Ti5MoN6 [P-3m1] / r²SCAN / heat of formation -1.66 eV per atom
tetragonal CuRh2O4 / r²SCAN / heat of formation -0.86 eV per atom
CoRu [#51] / r²SCAN / heat of formation 0.18 eV per atom
CoRu3Sn [Cm] / r²SCAN / heat of formation 0.21 eV per atom
Hg3Cd8RuSe12 [#1] / r2SCAN+rVV10 / heat of formation -0.47 eV per atom
rhombohedral Tm2(CN2)3 / r2SCAN+rVV10 / heat of formation -0.98 eV per atom
Pb(HCO2)2 [#19] / r2SCAN+rVV10 / heat of formation -1.07 eV per atom
Mn9FeCo8Al18 [#12] / PBEsol / heat of formation -0.39 eV per atom
Th2AgZnSi2 [P-6m2] / r2SCAN+rVV10 / heat of formation -0.59 eV per atom
ordered InSb0.0625As0.9375 [#217] / r2SCAN+rVV10 / heat of formation -0.35 eV per atom
Ca7Ru16SiO48 [Cm] / r²SCAN / heat of formation -1.62 eV per atom
ordered Ta2Se0.5S0.5 [#99] / r2SCAN+D4 / heat of formation -0.61 eV per atom
Zr4N [#64] / PBEsol / heat of formation -0.82 eV per atom
GaTi7O16 [#71] / r2SCANh / heat of formation -3.09 eV per atom
Ga8Sn [I4/mmm] / PBEsol / heat of formation 0.04 eV per atom
Bi2TeSe2 [#160] / optB86b-vdW / heat of formation -0.34 eV per atom [experimental value: Bi2TeSe2 (R-3m): formation enthalpy -128 kJ/mol]
Mn5Ga2Ge [#139] / r²SCAN / heat of formation -0.18 eV per atom
Ta7Nb8C16Sb [P-1], no spin / r²SCAN / heat of formation -0.47 eV per atom
PbNd4Te3 [#139] / r²SCAN / heat of formation -1.52 eV per atom
BaLa17Sc6O36 [#1] / r²SCAN / heat of formation -3.64 eV per atom
Y2Co3Al9 [#63] / r²SCAN / heat of formation -0.53 eV per atom
Bi2Al2Te5 [#164] / rev-vdW-DF2 / heat of formation -0.22 eV per atom
UAuSb2 [P4/nmm] / r2SCAN+rVV10 / heat of formation -0.47 eV per atom
HgCd4Te5 [I-4] / r²SCAN / heat of formation -0.49 eV per atom